DFT results

When SiMe3(NMe2) adsorbed on bare β-Si3N4(0001) (coverage 0.67 per nm², intact) is calculated with RPBE-D3//r2SCAN+rVV10 (remark: not checked against measurements; the surface is metastable, as it has a lower form; at best metastable, as a reacted form is lower in r2SCAN+rVV10), the ΔE$_{ads}$ (negative means binding) is -2.10 eV. When acetone adsorbed on amorphous Al2O3 with 7.2 OH per nm² (coverage 0.90 per nm², intact) is calculated with ωB97M-V//r2SCAN+rVV10 (remark: not checked against measurements; one small patch, and a learned potential made the glass; the surface is metastable, as it has a lower form), the ΔE$_{ads}$ (negative means binding) is -1.15 eV. When MgCp2 adsorbed on bare monoclinic ZrO2(-111) (molecular adsorbate, areal density 0.75 nm⁻²) is calculated with HSE06-D3//r2SCAN+rVV10 (remark: not checked against measurements; partly dissociated, with a bond stretched by over 18%), the ΔE$_{ads}$ (negative means binding) is -2.32 eV. When CHCOH adsorbed on Ni(111) is calculated with rev-vdW-DF2 (remark: this method missed its lab check), the binding energy to the surface (negative if bound) is -3.28 eV and the E$_{form}$ (ref. CH$_4$(g), H$_2$O(g), H$_2$(g)) is 2.22 eV. When F$_2$ on monoclinic HfO$_2$(001) after fluorination to 7.6 bridging F per square nanometre (molecular adsorbate, areal density 0.95 nm⁻²) is calculated with ωB97M-V//r2SCAN+rVV10 (remark: not checked against measurements; one of several forms of this termination; the surface is metastable, as it has a lower form; at best metastable, as a reacted form is lower in r2SCAN+rVV10), the ΔE$_{ads}$ (negative means binding) is -0.25 eV. When the N$_2$O/Rh(111) adsorption system is calculated with optB88-vdW//rev-vdW-DF2 (remark: the same calculation in rev-vdW-DF2 missed its lab check), the binding energy to the surface (negative if bound) is -0.57 eV and the E$_{form}$ (ref. NH$_3$(g), H$_2$O(g), H$_2$(g)) is 3.72 eV. When benzotriazole adsorbed on amorphous SiO2 with 4.1 F per nm² (coverage 0.69 per nm², intact) is calculated with RPBE-D3//r2SCAN+rVV10 (remark: not checked against measurements; one small patch, and a learned potential made the glass; the surface is metastable, as it has a lower form), the ΔE$_{ads}$ (negative means binding) is -0.71 eV. When hexafluorobutadiene adsorbed on bare Ir(111) (coverage 0.98 per nm², intact) is calculated with vdW-DF2 (remark: the same calculation in r2SCAN+rVV10 missed its lab check), the ΔE$_{ads}$ (negative means binding) is -1.74 eV. When NEt3 adsorbed on bare θ-TaN(0001), ending in Ta (coverage 1.12 per nm², intact) is calculated with vdW-DF2 (remark: the same calculation in r2SCAN+rVV10 missed its lab check; the surface is metastable, as it has a lower form), the ΔE$_{ads}$ (negative means binding) is -0.54 eV. When SiMe3(OEt) adsorbed on Si(100)-(2×1), with one Cl on each dimer atom (molecular adsorbate, areal density 0.85 nm⁻²) is calculated with RPBE-D3//r2SCAN+rVV10 (remark: not checked against measurements), the ΔE$_{ads}$ (negative means binding) is -0.38 eV. When SiMe2(NMe2)2 adsorbed on Ru(0001), with a quarter layer of O in hcp hollows (2×2) (molecular adsorbate, areal density 0.99 nm⁻²) is calculated with vdW-DF2 (remark: not checked against measurements), the ΔE$_{ads}$ (negative means binding) is -0.96 eV. When BF3 adsorbed on bare Si0.5Ge0.5(100), with buckled dimers (p(2×2)) (coverage 0.82 per nm², intact) is calculated with r2SCAN+rVV10 (remark: this method missed its lab check; one random arrangement of the alloy; at best metastable, as a reacted form is lower in r2SCAN+rVV10), the ΔE$_{ads}$ (negative means binding) is -0.32 eV. When MoCl$_5$ adsorbed on C$_2$H$_5$-precovered Mo(110) with 3.6 C$_2$H$_5$ per nm² (cell cross-section 1.12 nm^2) is calculated with RPBE//rev-vdW-DF2 (remark: the same calculation in rev-vdW-DF2 missed its lab check on clean surfaces; the layer rearranges into a higher form than its reference, and a lower one may exist; it may split as it lands), the binding energy to the surface (negative if bound) is -3.06 eV. When RuCp2 adsorbed on bare anatase TiO2(101) (coverage 0.86 per nm², intact) is calculated with ωB97M-V//r2SCAN+rVV10 (remark: not checked against measurements), the ΔE$_{ads}$ (negative means binding) is -0.70 eV. When SiHI3 adsorbed on Si-terminated C54-TiSi2(111) is calculated with rev-vdW-DF2 (remark: this method missed its lab check; some starts fell apart, so it may be short-lived), the binding energy to the surface (negative if bound) is -0.67 eV and the E$_{form}$ (ref. HI(g), SiH$_4$(g), H$_2$(g)) is -2.69 eV. We ran vdW-DF2 on RuCpEt(CO)2 adsorbed on Co(0001), with a full layer of H in fcc hollows (coverage 1.19 per nm², intact) (remark: not checked against measurements) and found that its ΔE$_{ads}$ (negative means binding) is -0.59 eV. When Ta(NtBu)(NEt2)3 adsorbed on 4H-SiC(0001), with one OH on each top Si atom (coverage 0.56 per nm², intact) is calculated with HSE06-D3//r2SCAN+rVV10 (remark: not checked against measurements; an idealized termination), the ΔE$_{ads}$ (negative means binding) is -1.00 eV. When SiH3Cl adsorbed on bare NiAl(110) (coverage 1.08 per nm², intact) is calculated with RPBE (remark: the same calculation in r2SCAN+rVV10 missed its lab check; partly dissociated, with a bond stretched by over 18%; at best metastable, as a reacted form is lower in r2SCAN+rVV10), the ΔE$_{ads}$ (negative means binding) is -0.40 eV. We ran rev-vdW-DF2 on HfF$_4$ adsorbed on the clean Cu(111) surface (molecular adsorbate, areal density 1.14 nm⁻²) (remark: the same calculation in r2SCAN+rVV10 missed its lab check) and found that its ΔE$_{ads}$ (negative means binding) is -0.27 eV. When AlH$_2$I adspecies on the Al termination of RuAl(100) is calculated with RPBE//rev-vdW-DF2 (remark: the same calculation in rev-vdW-DF2 missed its lab check), the binding energy to the surface (negative if bound) is -2.03 eV and the formation energy, ΔE$_{form}$, using solid Al, HI gas and H$_2$ gas as references is -2.15 eV. When SiH2(NEt2)2 adsorbed on fluorinated wurtzite ZnO(10-10), with 11.9 F per nm² (coverage 0.50 per nm², intact) is calculated with HSE06-D3//r2SCAN+rVV10 (remark: not checked against measurements; the surface is metastable, as it has a lower form; a bond of the surface opens), the ΔE$_{ads}$ (negative means binding) is -1.56 eV. When EtSH adsorbed on diamond(100)-(2×1), with one H on each dimer atom (molecular adsorbate, areal density 0.99 nm⁻²) is calculated with ωB97M-V//r2SCAN+rVV10 (remark: not checked against measurements), the ΔE$_{ads}$ (negative means binding) is -0.39 eV. We ran r2SCAN+rVV10 on SiH(NMe2)3 adsorbed on bare β-Ga2O3(010) (coverage 0.73 per nm², intact) (remark: not checked against measurements; the surface is metastable, as it has a lower form; at best metastable, as a reacted form is lower in r2SCAN+rVV10) and found that its ΔE$_{ads}$ (negative means binding) is -3.38 eV.